{"formula": "Cu2CdSiSe2S2", "sg": "C2", "xc": "DFT-r2SCAN", "average on-site IFC (Cu) [N/m]": 60, "average on-site IFC (Cd) [N/m]": 86, "average on-site IFC (Si) [N/m]": 248, "average on-site IFC (Se) [N/m]": 146, "average on-site IFC (S) [N/m]": 162}